Simulation summary

## Lu₂TeS in R3̄m
hybrid DFT (HSE06) results
enthalpy of formation: -1.66 eV per atom